First-principles data

[PBEsol on HSE06 geometries] monoclinic ZrO₂, osmium substituting for zirconium, charge +2, spin 1, about C1 symmetry, nucleus: Zr with 7 O at 2.04 to 2.27 Å, 3.46 Å from the atom with the most spin (remark: hardly checked against measurements for such a metal; the isotropic part is numerically unsure by about 3 MHz; the isotropic part lacks core polarization): isotropic component of the ⁹¹Zr hyperfine tensor = -7.15 MHz